Calculated properties

According to WC, the (001) surface of ZrGeO4 (space group I41/a) (5.3 Å film) has an ionization potential of 7.20 eV.
According to LDA+SOC, a two-dimensional structure of Pt3S3TeSe2 (remark: doubtful) has an ionization potential of 5.35 eV.
At the LDA level, the In2SeS (100) surface (space group Pmn21, no. 31) (6.1 Å slab) shows an ionization potential of 5.64 eV.
According to r2SCAN, a two-dimensional structure of PbBr2 (space group P63mc, no. 186) (number of layers: 1) has an ionization potential of 7.31 eV.
According to revTPSS, a two-dimensional structure of As2S3 has an ionization potential of 5.83 eV.
At the PBE0@PBE level, the Si2CN4 (100) surface (space group Aea2, no. 41) (11.1 Å slab) shows an ionization potential of 7.84 eV.
According to PBE0@PBE, the (10-10) surface of wurtzite AlP (space group P63mc) (13.4 Å film) has an ionization potential of 6.52 eV.
According to PBE, a sheet of MoW3S8 has an ionization potential of 5.79 eV.
According to PBE+D3(BJ), the ZnPbNP (11-20) surface (space group P3m1, no. 156) (3.8 Å slab) has an ionization potential of 5.33 eV.
According to LDA+U, the HfTiO4 (110) surface (space group Pmc21, no. 26) (10.7 Å slab) has an ionization potential of 7.53 eV.
According to HSE06@PBE, a two-dimensional structure of ZrSSe (space group P3m1, no. 156) (number of layers: 1) has an ionization potential of 6.25 eV.
In the lab, NaCl (Fm-3m) shows an ionisation energy of 8.54 eV (photoelectric threshold). At the PBEsol level, the NaCl (110) surface (9.9 Å slab) shows an ionization potential of 6.20 eV.
According to WC, the ZrTiO4 (001) surface (space group P2/c, no. 13) (10.2 Å slab) has an ionization potential of 5.85 eV.
At the LDA level, a neutral vacancy on the Se sublattice (site 2 of 3) in a sheet of As2Se3 (30-atom host supercell) shows an ionization potential of 5.07 eV.
At the PBE level, the (11-20) surface of KCaCO3F (space group P-6m2) (12.9 Å film) shows an ionization potential of 5.72 eV.
At the r2SCAN+rVV10 level, the (110) surface of PbSn4Se5 (space group I4/mmm) (9.0 Å film) shows an ionization potential of 4.11 eV.
According to HSE06@PBE, the SnSi2Ge3 (010) surface (space group Imm2, no. 44) (H-terminated 12.1 Å slab) has an ionization potential of 4.47 eV.
According to PBE, the InAlS3 (11-20) surface (space group R3c, no. 161) (6.3 Å slab) has an ionization potential of 6.00 eV.
At the LDA level, a two-dimensional structure of ScBi3S2Se2Te2 (remark: doubtful) shows an ionization potential of 6.20 eV.
According to r2SCAN, the InGa3As3Sb (010) surface (space group Cm, no. 8) (10.4 Å slab) has an ionization potential of 5.04 eV.
According to HSE06, the (11-20) surface of GaAlPSb (space group P3m1) (16.4 Å film) has an ionization potential of 4.94 eV.
At the PBE level, the SrSiN2 (010) surface (space group P21/c, no. 14) (10.9 Å slab) shows an ionization potential of 3.61 eV.
At the PBEsol+D3(BJ) level, a sheet of Bi3SbSe6 (remark: doubtful) shows an ionization potential of 5.91 eV.
At the PBE level, the (110) surface of Cs2CaZnBr6 (space group Fm-3m) (11.8 Å film) shows an ionization potential of 6.23 eV.